Calculated properties

crystal	symmetry	case	theory	calculated smallest direct gap [eV]
scandium indium gallium nitride ScIn2GaN4	Cm	(010)-oriented surface, slab thickness = 6.4 Å	HSE06	0.890